{"formula": "AsPRh", "sg": "P21/c", "case": "(001) surface plane, 5.5 Å film", "xc": "HSE06", "electron work function [eV]": 5.01}